Simulation summary

At the r²SCAN+rVV10 level, C13H14Cl2N2Pb (space group No. 11) shows a nearest neighbours (H–C) of 1.08 Å, a nearest neighbours (N–C) of 1.34 Å, a nearest neighbours (C–C) of 1.39 Å, a nearest neighbours (N–Pb) of 2.66 Å and a nearest neighbours (H–Cl) of 2.84 Å.

At the DFT-r2SCAN level, a dilute substitutional vanadium impurity at the Mn site in Mn23C6 (manganese carbide) (space group No. 225) shows a heat of solution at saturation of 0.51 eV, a change of volume of 0.1 Å³ per solute atom and a solute moment of -1.1 μB.

At the r²SCAN+U+rVV10 level, a (100)-oriented dittmarite-type NH4CoPO4·H2O surface (terminated by O over 2 H) shows a surface energy of 0.64 J/m².

At the r²SCAN with HSE06 band edges level, a substitutional Li impurity at the Mg site in Mg2NbN3 (magnesium niobium nitride) (space group No. 15) (at the defect's most favorable μ limit) shows a formation energy with Fermi level in mid gap of 0.95 eV.

According to DFT-r2SCAN, a (011)-oriented BaZn2(BO3)2 surface (space group No. 19) (terminated by Zn over BO4) has a calculated gap at face of 2.74 eV.

At the DFT-r2SCAN level, a random alloy of Re0.5Ti0.5 (space group No. 194) (remark: The cell didn't keep the structure that is given, since the atoms of one kind of site moved 0.41 Å together, its atoms lie 0.37 Å (rms) from their sites and it was strained by 11%, so its values are those of a distorted form) shows a volume of 15.2 Å³ per atom.

At the DFT-HSE06 level, In on Cu's site in CuIn2PS2 (space group I-4m2) (remark: further charges may be stable) shows a transition level above valence band (+2/+1) of 0.93 eV, a transition level below conduction band (+2/+1) of 0.04 eV, a transition level above valence band (+1/0) of 0.97 eV and a transition level below conduction band (+1/0) of 0.01 eV.

At the DFT-r2SCAN level, interstitial Mg diffusion in rutile tin dioxide (space group No. 136) (charge state +2) shows a migration barrier (along [0 0 1]) of 0.32 eV and a upper bound on the migration barrier (in all three dimensions) of 2.38 eV.

According to DFT-r2SCAN, a neutral Zn vacancy in LiNbO3-type ZnGeO3 (space group R3c) (Zn-rich) has a formation energy of 6.11 eV.

At the DFT-r2SCAN level, the (001) surface of celestine (SrSO4) (space group Pnma) (ending in O over O and Sr, from the bulk band edges) shows an electron affinity of 0.83 eV.

According to r²SCAN+rVV10, a random alloy of ZnSnSb1.792As0.208 (space group I-42d) has a volume of 30.4 Å³ per atom.

According to DFT-r2SCAN, a (0001) slab of LaCuSi (lanthanum copper silicide) (space group No. 194) (terminated by a half-occupied layer of La over CuSi) has a surface energy of 1.40 J/m².